Yb₃O₄Br (No. 63) | r2SCAN+rVV10 | total magnetic moment per atom 0.38 μB/atom